Calculations on SrCa2Mg2Ga2 (R-3m) with DFT-r2SCAN yield a CIELAB lightness L* of 79, a redness (a*) of -1, a color parameter b* of 2 and a chroma C* of 2.

Calculations on tetragonal Pt2NiFe (I4/mmm) with DFT-r2SCAN yield a CIELAB lightness L* of 85, a redness (a*) of 1, a color parameter b* of -1 and a chroma C* of 1.

With DFT-r2SCAN, we obtain for orthorhombic Ga3NiTi2 (Pmm2) a CIELAB lightness L* of 74, a redness (a*) of 2, a color parameter b* of 0.00 and a chroma C* of 2.

Calculations on hexagonal GaZn2Ag3Mg3 (P-62m) with DFT-r2SCAN yield a CIELAB lightness L* of 88, a redness (a*) of -4, a color parameter b* of -3 and a chroma C* of 4.

With DFT-r2SCAN, we obtain for orthorhombic ZnRhDy (Pnma) a CIELAB lightness L* of 79, a redness (a*) of 0.00, a color parameter b* of 1 and a chroma C* of 1.

With r2SCAN+rVV10, we obtain for rhombohedral RhNiCa2 (R3m) a CIELAB lightness L* of 74, a redness (a*) of 1, a color parameter b* of -5 and a chroma C* of 5.

With DFT-r2SCAN, we obtain for hexagonal Au2Y2GeSi (P-6m2) a CIELAB lightness L* of 75, a redness (a*) of 2, a color parameter b* of 11 and a chroma C* of 11.

Calculations on orthorhombic AlMn4V3 (Pmmm) with DFT-r2SCAN yield a CIELAB lightness L* of 76, a redness (a*) of 2, a color parameter b* of 1 and a chroma C* of 2.

Calculations on cubic GaTaCo2 (Fm-3m) with DFT-r2SCAN yield a CIELAB lightness L* of 77, a redness (a*) of -4, a color parameter b* of 0.00 and a chroma C* of 4.

With DFT-r2SCAN, we obtain for orthorhombic Ni5Sc6Ge (Immm) a CIELAB lightness L* of 66, a redness (a*) of 1, a color parameter b* of -7 and a chroma C* of 7.

With DFT-r2SCAN, we obtain for orthorhombic AgPt2Mg5 (Pbam) a CIELAB lightness L* of 92, a redness (a*) of -2, a color parameter b* of 10 and a chroma C* of 11.

Calculations on Mg3Ir (P63/mmc) with DFT-r2SCAN yield a CIELAB lightness L* of 81, a redness (a*) of -3, a color parameter b* of 1 and a chroma C* of 3.

With DFT-r2SCAN, we obtain for cubic AlCuNi2 (Fm-3m) a CIELAB lightness L* of 80, a redness (a*) of 0.00, a color parameter b* of 6 and a chroma C* of 6.

With DFT-r2SCAN, we obtain for tetragonal Hg4CaF12 (I4/mmm) a CIELAB lightness L* of 28, a redness (a*) of -6, a color parameter b* of -3 and a chroma C* of 7.

With DFT-r2SCAN, we obtain for hexagonal Zn6La2Ge3 (P-62m) a CIELAB lightness L* of 82, a redness (a*) of -3, a color parameter b* of 2 and a chroma C* of 3.

With DFT-r2SCAN, we obtain for cubic ZnCuPtTa (F-43m) a CIELAB lightness L* of 80, a redness (a*) of -6, a color parameter b* of 9 and a chroma C* of 11.